First-principles data

Formula	Symmetry	Functional	Compression modulus [GPa]
Y5Ga	P4/mmm	SevenNet-0 (machine-learned potential)	44